First-principles data

| Compound | Symmetry | Case | Functional | Remark | ω_max(Γ) [cm-1] |
|---|---|---|---|---|---|
| BaAu2SiO3Se | P1 | - | GGA-PBEsol | without LO-TO splitting | 872 |
| CsHO | Cmc2₁ | (001) plane strained biaxially by -1.5% | DFT-LDA | without LO-TO splitting | 2891 |
| CsZn₄BiAs₂ | P4/mmm | - | GGA-PBEsol | without LO-TO splitting | 209 |
| Pb₂AlNbO₆ | P4/mmm | - | MACE-MPA-0 (machine-learned potential) | without LO-TO splitting | 655 |